AlSb (110) (F-43m) with a LaNi2 (110) (Fd-3m) overlayer | r2SCAN+rVV10 with HSE06 band edges (remark: this method failed a lab check: a barrier's change between two metals on one substrate) | n-type Schottky barrier 0.912 eV | p-type Schottky barrier 0.642 eV
ZnS (100) (F-43m) with a Cu (100) (Fm-3m) overlayer | r2SCAN+rVV10 with HSE06 band edges (remark: this method failed a lab check: a barrier's change between two metals on one substrate) | n-type Schottky barrier 1.95 eV | p-type Schottky barrier 1.46 eV [lab value: Cu on ZnS: Schottky barrier for electrons = 1.75 eV (300 K, n-type)]
4H SiC (10-10) with an Au (100) (Fm-3m) overlayer | r2SCAN+rVV10 with HSE06 band edges (remark: this method failed a lab check: a barrier's change between two metals on one substrate) | n-type Schottky barrier 1.86 eV | p-type Schottky barrier 1.28 eV
Dy2O2Te (101) (I4/mmm) with a ZrB2 (11-20) (P6/mmm) overlayer | r2SCAN+rVV10 with HSE06 band edges (remark: this method failed a lab check: a barrier's change between two metals on one substrate; 4f levels left out) | n-type Schottky barrier 0.604 eV | p-type Schottky barrier 1.06 eV
P63/mmc Co(0001) on P63mc ZnO(0001)B, fit 2 | r2SCAN+rVV10 with HSE06 band edges (remark: this method failed a lab check: a barrier's change between two metals on one substrate) | n-type Schottky barrier 0.211 eV | p-type Schottky barrier 2.31 eV
ZnSiN2 (010) (Pna21) with a Pd3S (001) (Cmcm) overlayer | r2SCAN+rVV10 with HSE06 band edges (remark: this method failed a lab check: a barrier's change between two metals on one substrate) | n-type Schottky barrier 2.74 eV | p-type Schottky barrier 2.14 eV
Pmmn Cu3Al(100) on P3221 SiO2(01-11) | r2SCAN+rVV10 with HSE06 band edges (remark: this method failed a lab check: a barrier's change between two metals on one substrate) | n-type Schottky barrier 3.41 eV | p-type Schottky barrier 4.46 eV
Pb2O3 (10-1) (P21/c) with a TbAs (100) (Fm-3m) overlayer | r2SCAN+rVV10 with HSE06 band edges (remark: this method failed a lab check: a barrier's change between two metals on one substrate; 4f levels left out) | n-type Schottky barrier 0.712 eV | p-type Schottky barrier 1.28 eV
Pa-3 PdSb2(100) on Pnma SrH2(001) | r2SCAN+rVV10 with HSE06 band edges (remark: this method failed a lab check: a barrier's change between two metals on one substrate) | n-type Schottky barrier 2.23 eV | p-type Schottky barrier 1.98 eV
Be–BAs (001) interface | r2SCAN with HSE06 band edges (remark: this method failed a lab check: a barrier's change between two contacts on one III–V crystal; this method failed a lab check: a barrier's change between two nitrides or other such compounds on Si or Ge) | n-type Schottky barrier 1.09 eV | p-type Schottky barrier 0.672 eV
Nb2O5 (100) (C2/c) with a TaIr3 (111) (Pm-3m) overlayer | r2SCAN+rVV10 with HSE06 band edges (remark: this method failed a lab check: a barrier's change between two metals on one substrate) | n-type Schottky barrier 0.869 eV | p-type Schottky barrier 3.24 eV
BeS (110) (F-43m) with a FePt (001) (P4/mmm) overlayer | r2SCAN+rVV10 with HSE06 band edges (remark: this method failed a lab check: a barrier's change between two metals on one substrate) | n-type Schottky barrier 1.49 eV | p-type Schottky barrier 2.59 eV
AlSb (100) (F-43m) with a Pd (100) (Fm-3m) overlayer | r2SCAN+rVV10 with HSE06 band edges (remark: this method failed a lab check: a barrier's change between two metals on one substrate) | n-type Schottky barrier 1.10 eV | p-type Schottky barrier 0.457 eV
TiSi2–GaAs (110) interface | r2SCAN with HSE06 band edges (remark: this method failed a lab check: a barrier's change between two contacts on one III–V crystal; this method failed a lab check: a barrier's change between two nitrides or other such compounds on Si or Ge) | n-type Schottky barrier 0.571 eV | p-type Schottky barrier 0.654 eV [lab value: TiSi2 on GaAs: Schottky barrier for electrons = 0.76 eV (after RTA, ideality factor 1.09)]
SrSe (100) (Fm-3m) with a PrMg2 (100) (Fd-3m) overlayer | r2SCAN+rVV10 with HSE06 band edges (remark: this method failed a lab check: a barrier's change between two metals on one substrate; 4f levels left out) | n-type Schottky barrier 0.341 eV | p-type Schottky barrier 2.60 eV
InGaSb2 (112) (P-4m2) [zincblende (110)] with a W (110) (Pm-3n) overlayer | r2SCAN+rVV10 with HSE06 band edges (remark: this method failed a lab check: a barrier's change between two metals on one substrate) | n-type Schottky barrier 0.0972 eV | p-type Schottky barrier 0.0153 eV